Ti₂CN (I4₁/amd), Cr diffusion via vacancies, ordered-alloy cell, substitutional defect at Ti as a complex with a Ti monovacancy; optB86b-vdW on r2SCAN geometries (remark: not checked against measurements; activation energies built on it missed their lab check); migration energy for three-dimensional diffusion: 4.12 eV; peak energy of the highest impurity–vacancy exchange step, measured from the most strongly bound impurity–vacancy pair: 3.81 eV
Mo3Al (Pm-3n), Bi migration by the vacancy mechanism, on Mo's site, paired with a vacancy of Mo; DFT (r2SCAN) (remark: not checked against measurements; an upper bound; activation energies built on it missed their lab check); migration energy for three-dimensional diffusion: 4.42 eV; peak energy of the highest impurity–vacancy exchange step, measured from the most strongly bound impurity–vacancy pair: 3.40 eV
cubic ZnS, He diffusing interstitially, path: the lowest for long-range travel, charge 0; DFT-PBEsol (remark: not checked against measurements); barrier height for migration: 0.66 eV; volume of migration, defined as +∂Em/∂p: 2.4 Å^3; biaxial strain sensitivity of the activation energy for migration, (001) plane, tension positive: -9 meV/%; lower limit over orientations of the slope of hopping barrier versus tensile strain, uniaxial loading along [110]: -20 meV/%; max. dE_m/dε over orientations (uniaxial stress ∥ [110], tensile ε > 0): 11 meV/%
Ni₃Si (Pm-3m), Zn diffusion via vacancies, Ni-site substitutional–vacancy pair, vacancy also on the Ni site; DFT (r2SCAN) (remark: not checked against measurements; an upper bound; activation energies built on it missed their lab check); migration energy for three-dimensional diffusion: 1.12 eV; peak energy of the highest impurity–vacancy exchange step, measured from the most strongly bound impurity–vacancy pair: 0.68 eV
V₂N (P-31m), Be diffusing interstitially; PBEsol on r2SCAN geometries (remark: not checked against measurements); migration barrier within the (001) plane: 1.74 eV; migration energy for three-dimensional diffusion: 2.18 eV; highest saddle-point energy along the Be diffusion path relative to bulk Be: 4.35 eV
RuSi (Pm-3m), Y migration by the vacancy mechanism, on Ru's site, paired with a vacancy of Ru; PBEsol on r2SCAN geometries (remark: not checked against measurements; an upper bound; activation energies built on it missed their lab check); migration energy for three-dimensional diffusion: 3.38 eV; peak energy of the highest impurity–vacancy exchange step, measured from the most strongly bound impurity–vacancy pair: 1.98 eV
TiSi (Pnma), Ni migration by the vacancy mechanism, on Ti's site, paired with a vacancy of Ti, axes b < c < a; DFT (r2SCAN) (remark: not checked against measurements; activation energies built on it missed their lab check); energy barrier for migration parallel to [010]: 3.22 eV; upper bound on the migration barrier for three-dimensional diffusion: 3.68 eV; peak energy of the highest impurity–vacancy exchange step, measured from the most strongly bound impurity–vacancy pair: 0.85 eV
NbAl₃ (I4/mmm), Mg diffusion via vacancies, Al-site substitutional–vacancy pair, vacancy also on the Al site; optB86b-vdW on r2SCAN geometries (remark: not checked against measurements; activation energies built on it missed their lab check); migration barrier within the (001) plane: 0.93 eV; upper bound on the migration barrier for three-dimensional diffusion: 1.32 eV; peak energy of the highest impurity–vacancy exchange step, measured from the most strongly bound impurity–vacancy pair: 0.76 eV
diffusion of the interstitial O in bulk Al3Sc; rev-vdW-DF2 (remark: the same calculation in r2SCAN missed its lab check); migration energy (Em): 0.50 eV
W2C (P-31m), Mg migration by the vacancy mechanism, on W's site, paired with a vacancy of W; RPBE on r2SCAN geometries (remark: not checked against measurements; activation energies built on it missed their lab check); migration barrier within the (001) plane: 3.19 eV; upper bound on the migration barrier for three-dimensional diffusion: 3.28 eV; peak energy of the highest impurity–vacancy exchange step, measured from the most strongly bound impurity–vacancy pair: 1.42 eV
Ni₂Al₃ (P-3m1), Mn diffusion via vacancies, Ni-site substitutional–vacancy pair, vacancy also on the Ni site; optB86b-vdW on r2SCAN geometries (remark: not checked against measurements; the whole cell distorts, so it may depend on the cell's size; activation energies built on it missed their lab check); migration barrier within the (001) plane: 2.36 eV; upper bound on the migration barrier for three-dimensional diffusion: 2.57 eV; peak energy of the highest impurity–vacancy exchange step, measured from the most strongly bound impurity–vacancy pair: 1.80 eV
Ta (Im-3m), K diffusion via vacancies, Ta-site substitutional–vacancy pair, vacancy also on the Ta site; optB86b-vdW on r2SCAN geometries (remark: not checked against measurements); migration energy for three-dimensional diffusion: 1.41 eV; peak energy of the highest impurity–vacancy exchange step, measured from the most strongly bound impurity–vacancy pair: 1.41 eV
Pd₂Si (P-62m), Ca diffusion via vacancies, Pd-site substitutional–vacancy pair, vacancy also on the Pd site; DFT (r2SCAN) (remark: not checked against measurements; activation energies built on it missed their lab check); migration barrier within the (001) plane: 1.11 eV; upper bound on the migration barrier for three-dimensional diffusion: 2.34 eV; peak energy of the highest impurity–vacancy exchange step, measured from the most strongly bound impurity–vacancy pair: 0.42 eV
vacancy-mediated diffusion of substitutional P paired with a vacancy on the Rh sublattice along the Σ3 (112)[1-10] symmetric tilt boundary of CsCl-type RhAl; DFT-PBEsol (remark: not checked against measurements; a path might leave an antisite behind); migration activation energy Ea,m parallel to [1-10]: 3.17 eV; migration activation energy Ea,m parallel to [11-1]: 3.58 eV; lowest activation energy for migration along the boundary minus that in the bulk: -0.32 eV; migration barrier in the easiest direction minus the bulk's, plus the segregation energy: -1.96 eV
ZrSi₂ (Cmcm), Si vacancy hopping, self-diffusion, lattice parameters c < a < b; RPBE on r2SCAN geometries (remark: not checked against measurements; activation energies built on it missed their lab check); energy barrier for migration parallel to [001]: 1.17 eV; upper bound on the migration barrier for three-dimensional diffusion: 1.49 eV
Ta2C (P-3m1), Be migration by the interstitial mechanism; PBEsol on r2SCAN geometries (remark: not checked against measurements); migration barrier within the (001) plane: 3.33 eV; upper bound on the migration barrier for three-dimensional diffusion: 4.49 eV; highest saddle-point energy along the Be diffusion path relative to bulk Be: 4.95 eV
TaB2 (P6/mmm), Ge migration by the interstitial mechanism; optB86b-vdW on r2SCAN geometries (remark: not checked against measurements); migration barrier within the (001) plane: 2.88 eV; upper bound on the migration barrier for three-dimensional diffusion: 3.67 eV; highest saddle-point energy along the Ge diffusion path relative to bulk Ge: 12.47 eV; energy of the true interstitial relative to the lowest-energy configuration, in which it occupies a host site: 3.20 eV; migration barrier for purely interstitial diffusion, without occupying a host lattice site: 0.42 eV
diffusion of the pair of substitutional Ag and a vacancy on Ni sites along the Σ5 (310)[001] symmetric tilt grain boundary in CsCl-type NiAl; DFT (r2SCAN) (remark: not checked against measurements; a lower path may exist); migration activation energy Ea,m parallel to [001]: 2.16 eV
ScAl (Pm-3m), Ir diffusion via vacancies, Al-site substitutional–vacancy pair, vacancy also on the Al site; PBEsol on r2SCAN geometries (remark: not checked against measurements; the whole cell distorts, so it may depend on the cell's size; an upper bound; activation energies built on it missed their lab check); migration energy for three-dimensional diffusion: 2.76 eV; peak energy of the highest impurity–vacancy exchange step, measured from the most strongly bound impurity–vacancy pair: 2.57 eV
MoC (P-6m2), Be diffusion via vacancies, Mo-site substitutional–vacancy pair, vacancy also on the Mo site; RPBE on r2SCAN geometries (remark: not checked against measurements; activation energies built on it missed their lab check); migration barrier within the (001) plane: 2.39 eV; upper bound on the migration barrier for three-dimensional diffusion: 3.14 eV; peak energy of the highest impurity–vacancy exchange step, measured from the most strongly bound impurity–vacancy pair: 0.30 eV
Nb₂N (P-31m), Ca diffusion via vacancies, Nb-site substitutional–vacancy pair, vacancy also on the Nb site; RPBE on r2SCAN geometries (remark: not checked against measurements; activation energies built on it missed their lab check); migration barrier within the (001) plane: 3.39 eV; upper bound on the migration barrier for three-dimensional diffusion: 3.66 eV; peak energy of the highest impurity–vacancy exchange step, measured from the most strongly bound impurity–vacancy pair: 1.71 eV
Ti₂N (P4₂/mnm), Zn diffusing interstitially; DFT (r2SCAN) (remark: not checked against measurements); energy barrier for migration parallel to [001]: 0.09 eV; migration energy for three-dimensional diffusion: 2.57 eV; highest saddle-point energy along the Zn diffusion path relative to bulk Zn: 4.07 eV
Mo3Si (Pm-3n), Ir migration by the vacancy mechanism, on Mo's site, paired with a vacancy of Mo; DFT (r2SCAN) (remark: not checked against measurements; an upper bound; activation energies built on it missed their lab check); energy barrier for migration parallel to [010]: 3.01 eV; upper bound on the migration barrier for three-dimensional diffusion: 3.10 eV; peak energy of the highest impurity–vacancy exchange step, measured from the most strongly bound impurity–vacancy pair: 2.12 eV
diffusion of the interstitial C along the coincidence interface of tetragonal MoSi2(110) with bcc Ta(110), near-coincidence match 3:7, rotated through 24.7°, Ta layer strained in plane by 1.4% and -3.1%; DFT (r2SCAN) (remark: this method missed its lab check; an idealized interface; the defect probably lies lower away from the interface); migration activation energy Ea,m parallel to [-111]: 1.42 eV; Em in the plane, perpendicular to [-111]: 1.42 eV; lowest activation energy for migration along the boundary minus that in the bulk: 0.90 eV; migration barrier in the easiest direction minus the bulk's, plus the segregation energy: -4.01 eV
diffusion of the pair of substitutional Si and a vacancy on Cu sites in bulk θ-CuAl2; DFT (r2SCAN) (remark: not checked against measurements; a path might leave an antisite behind); migration energy (Em): 1.06 eV
diffusion of the pair of substitutional P and a vacancy on Si sites in bulk fluorite NiSi2; DFT-PBEsol (remark: not checked against measurements); migration energy (Em): 1.32 eV
Mo₂C (Pbcn), Au diffusion via vacancies, on the Mo site, paired with a V_Mo, axes a < c < b; DFT (r2SCAN) (remark: not checked against measurements; activation energies built on it missed their lab check); energy barrier for migration parallel to [001]: 2.90 eV; upper bound on the migration barrier for three-dimensional diffusion: 3.04 eV; peak energy of the highest impurity–vacancy exchange step, measured from the most strongly bound impurity–vacancy pair: 2.49 eV
diffusion of the interstitial C in bulk RuAl; RPBE (remark: the same calculation in r2SCAN missed its lab check); migration energy (Em): 1.55 eV
TiAlN₂ (I4₁/amd), Ta diffusing interstitially, ordered alloy; DFT (r2SCAN) (remark: not checked against measurements; a lower path may be missing); migration energy for three-dimensional diffusion: 3.64 eV; highest saddle-point energy along the Ta diffusion path relative to bulk Ta: 12.68 eV
Si₂N₂O (Cmc2₁), P diffusing interstitially, path: the lowest for long-range travel along one line, charge +1; DFT (r2SCAN) (remark: not checked against measurements); barrier height for migration: 0.95 eV; volume of migration, defined as +∂Em/∂p: -1.5 Å^3; biaxial strain sensitivity of the activation energy for migration, (001) plane, tension positive: 16 meV/%; strain coefficient of the migration energy under uniaxial tension along [100]: 20 meV/%
Ta₂AlC (P6₃/mmc), Fe diffusing interstitially; optB86b-vdW on r2SCAN geometries (remark: not checked against measurements); migration barrier within the (001) plane: 0.40 eV; upper bound on the migration barrier for three-dimensional diffusion: 5.61 eV; highest saddle-point energy along the Fe diffusion path relative to bulk Fe: 1.91 eV
diffusion of the pair of substitutional Cl and a vacancy on N sites in bulk WC-type TaN; RPBE (remark: not checked against measurements; not relaxed in its magnetic state); migration energy (Em): 3.64 eV